First-principles data

When monoclinic VLa2O5 in P2_1/c is calculated with r²SCAN+U, the energy of formation is -3.38 eV/atom.
We ran r2SCAN on monoclinic Ti2Hf5B2 in P2_1/m and found that its energy of formation is -0.38 eV/atom.
When monoclinic SnCoBi2O6 in C2/c is calculated with r²SCAN+U+rVV10, the energy of formation is -1.51 eV/atom.
When cubic MnNiAc2O6 in Fm-3m is calculated with r²SCAN+U, the energy of formation is -2.84 eV/atom.
We ran r²SCAN+rVV10 on monoclinic ZrCuSbO5 in Pc and found that its energy of formation is -2.17 eV/atom.
When Cu3Ga2Sb3 in P3 is calculated with r²SCAN+rVV10, the energy of formation is -0.08 eV/atom.
When monoclinic MnSi2B2O8 in P2_1/c is calculated with r²SCAN+U, the energy of formation is -2.77 eV/atom.
We ran r²SCAN+rVV10 on monoclinic SbAsSe4 in P2_1/c and found that its energy of formation is -0.17 eV/atom.
We ran r2SCAN on cubic Ir4Ge3 in I-43d and found that its energy of formation is 0.20 eV/atom.
We ran r²SCAN+rVV10 on orthorhombic GaPt2Se5F in Pmmn and found that its energy of formation is -0.76 eV/atom.
When Ta2MoC2 in P4/nmm is calculated with r2SCAN, the energy of formation is -0.59 eV/atom.
When cubic NaBaGeTaO6 in F-43m is calculated with r2SCAN, the energy of formation is -2.62 eV/atom.
We ran r2SCAN on tetragonal LiBe4H21B4 in I-4 and found that its energy of formation is -0.12 eV/atom.
When Ca5Bi6NiO12Cl6 in Pm is calculated with r²SCAN+rVV10, the energy of formation is -2.11 eV/atom.
When Y2TiO3(O2)2 in Cmc21 is calculated with r²SCAN+rVV10, the energy of formation is -2.84 eV/atom.
We ran r2SCAN on orthorhombic CoBaN in Cmcm and found that its energy of formation is -0.54 eV/atom.
When monoclinic Ta3SrO4 in P2_1/m is calculated with r2SCAN, the energy of formation is -2.48 eV/atom.
We ran r2SCAN on orthorhombic TiCa3N3 in Cmcm and found that its energy of formation is -1.24 eV/atom.
We ran r²SCAN+U on rhombohedral NbTa3Os4Cu8O24 in R-3 and found that its energy of formation is -1.63 eV/atom.
When TaCO4 in P21/c is calculated with r²SCAN+rVV10, the energy of formation is -2.28 eV/atom.
When Zn2GeN2 in P21 is calculated with r2SCAN, the energy of formation is -0.21 eV/atom.
We ran r2SCAN on hexagonal Cd2MnLa2P4 in P6_3/mmc and found that its energy of formation is -0.96 eV/atom.
We ran r²SCAN+rVV10 on trigonal BiNi2Mg in P3 and found that its energy of formation is -0.06 eV/atom.
When AgBi3 in P3m1 is calculated with r²SCAN+rVV10, the energy of formation is 0.02 eV/atom.
When Sc4Mg3Ag3 in R-3m is calculated with r2SCAN, the energy of formation is -0.16 eV/atom.
We ran r2SCAN on tetragonal W5Si2 in P4/mmm and found that its energy of formation is 0.06 eV/atom.
We ran r2SCAN on orthorhombic Ga2Zn2O5 in Imma and found that its energy of formation is -1.87 eV/atom.
When spinel zinc aluminum selenide is calculated with r2SCAN, the energy of formation is -0.95 eV/atom.
When triclinic VTaO4F2 in P1 is calculated with r2SCAN, the energy of formation is -2.96 eV/atom.
When cubic VPbCsSe4 in P2_13 (spin-unpolarized) is calculated with r²SCAN+rVV10, the energy of formation is -0.91 eV/atom.
We ran r²SCAN+U on monoclinic iron sesquioxide in C2/m and found that its energy of formation is -1.66 eV/atom. In experiments on Fe2O3 (haematite, R-3c), the formation enthalpy is -824.2 kJ/mol, or -1.708 eV/atom (298.15 K).
We ran r2SCAN on hexagonal CdPd3 in P6_3/mmc and found that its energy of formation is -0.28 eV/atom.